| crystal | case | theory | remark | result |
|---|---|---|---|---|
| amorphous In-Ga-Zn-O (In:Ga:Zn = 1:3:6) | O atom (bonded to 1 In, 1 Ga and 2 Zn; 3.75 Å from the defect) at interstitial H (charge -1; as a hydroxyl; nearest metals Zn at 2.5 Å, Zn at 2.6 Å, In at 2.7 Å, In at 2.8 Å and In at 3.1 Å) | HSE06 on r²SCAN geometries | such values missed their lab check; a learned potential made the glass; metals trap two of the electrons, and in HSE06 such forms are almost never as stable as charge +1 | quadrupole coupling C_Q of ¹⁷O -1.65 MHz |
| amorphous InGaO_x (In/Ga = 1/2) | O atom (bonded to 1 In and 2 Ga; 3.00 Å from the defect) at interstitial H (charge -1; as a hydroxyl; nearest metals Ga at 2.5 Å, In at 2.7 Å, Ga at 2.8 Å, Ga at 3.0 Å and In at 3.1 Å) | LAK on r²SCAN geometries | such values missed their lab check; a learned potential made the glass; metals trap two of the electrons, and in HSE06 such forms are almost never as stable as charge +1 | quadrupole coupling C_Q of ¹⁷O 4.90 MHz |
| amorphous InZnO_x (In/Zn = 5/1) | O atom (bonded to 3 In and 1 Zn; 3.41 Å from the defect) at an O vacancy with one H 2.1 Å away (charge -1; as H on metal; the missing O was bonded to 3 In; the metals nearest to the vacant site are In at 1.7 Å, In at 1.8 Å, In at 2.2 Å, In at 3.6 Å and In at 3.9 Å) | HSE06 on r²SCAN geometries | such values missed their lab check; a learned potential made the glass; the structure isn't a minimum in HSE06; metals trap two of the electrons, and in HSE06 such forms are almost never as stable as charge +1; the sign means little, as η is near 1 | quadrupole coupling C_Q of ¹⁷O 3.46 MHz |
| amorphous InZnO_x (In/Zn = 1/1) | O atom (bonded to 2 In and 2 Zn; to 1 In and 2 Zn without the defect; 3.32 Å from the defect) at interstitial H (charge -1; as a hydroxyl; nearest metals Zn at 2.4 Å, Zn at 2.5 Å, Zn at 2.8 Å, Zn at 2.8 Å and Zn at 2.8 Å) | r2SCAN meta-GGA | such values missed their lab check; a learned potential made the glass; it may ionize in a larger cell; metals trap two of the electrons, and in HSE06 such forms are almost never as stable as charge +1; the sign means little, as η is near 1 | quadrupole coupling C_Q of ¹⁷O 2.37 MHz; field-gradient asymmetry η 0.99 |